Task: estimate the PET-MAD-S 1.6 (machine-learned potential) result for zinc-blende MgSe (space group F-43m).
Answer: Debye temperature from elastic wave velocities 259.8 K

Task: estimate the DFT (PBEsol) result for the lanthanum scandium indium nitride LaScInN3 (space group #44).
Answer: Debye temperature from elastic wave velocities 324.5 K

Task: estimate the DFT (PBE) result for ScB2AlN4 (space group #111).
Answer: Debye temperature from elastic wave velocities 748.7 K

Task: estimate the PET-MAD-S 1.6 (machine-learned potential) result for SnSi4C5 (space group Cm).
Answer: Debye temperature from elastic wave velocities 885.8 K

Q: What does MACE-MPA-0+D3(BJ) (machine-learned potential) give for the calcium strontium tin oxide CaSrSn2O6 (space group #225)?
A: The Debye temperature from elastic wave velocities is 546.7 K.

Q: What does PET-OMat-S (machine-learned potential) give for B7N2P3As2 (space group #44)?
A: The Debye temperature from elastic wave velocities is 835.3 K.

Q: What does DFT (PBEsol) give for cubic perovskite CsCdCl3?
A: The Debye temperature from elastic wave velocities is 215.9 K.

Q: What does DFT (PBEsol) give for ordered Mg0.5Hg0.5S (space group #115)?
A: The Debye temperature from elastic wave velocities is 212.5 K.